Simulation summary

At the r2SCAN+rVV10 level, orthorhombic germanium monoxide (GeO) (space group Pca2_1, #29) (for T = 600 K) shows a frequency below which heat is carried in 100 nm grains (50%) of 58 cm-1 and a frequency below which heat is carried in 100 nm grains (90%) of 139 cm-1.
According to r2SCAN, AlN (space group P42/mnm) (at 600 K) has a frequency below which heat is carried in 100 nm grains (50%) of 247 cm-1 and a frequency below which heat is carried in 100 nm grains (90%) of 450 cm-1.
According to r2SCAN+U, rhombohedral B6 Cr1 O18 Sc1 Sr6 (space group R-3, #148) (for T = 600 K) has a frequency below which heat is carried in 100 nm grains (50%) of 61 cm-1 and a frequency below which heat is carried in 100 nm grains (90%) of 228 cm-1.
According to r2SCAN, tetragonal Pt1 Ru1 Sb2 Zr2 (space group I-42d, #122) (for T = 600 K) has a frequency below which heat is carried in 100 nm grains (50%) of 71 cm-1 and a frequency below which heat is carried in 100 nm grains (90%) of 166 cm-1.
According to r2SCAN+rVV10, orthorhombic CBTSe (BaCu2SnSe4) (space group Ama2, #40) (for T = 300 K) has a frequency below which heat is carried in 100 nm grains (50%) of 32 cm-1 and a frequency below which heat is carried in 100 nm grains (90%) of 60 cm-1.
At the r2SCAN level, monoclinic Ag1 Cu1 O4 Pt1 (space group C2/m, #12) (for T = 600 K) shows a frequency below which heat is carried in 100 nm grains (50%) of 62 cm-1 and a frequency below which heat is carried in 100 nm grains (90%) of 261 cm-1.
According to r2SCAN, monoclinic bismuth oxide (Bi2O3) (space group P2_1/c, #14) (for T = 300 K) has a frequency below which heat is carried in 100 nm grains (50%) of 29 cm-1 and a frequency below which heat is carried in 100 nm grains (90%) of 262 cm-1.
At the r2SCAN+rVV10 level, tetragonal Ba6 H1 O1 Rb2 Sb5 (space group I4/mcm, #140) (for T = 300 K) shows a frequency below which heat is carried in 100 nm grains (50%) of 33 cm-1 and a frequency below which heat is carried in 100 nm grains (90%) of 83 cm-1.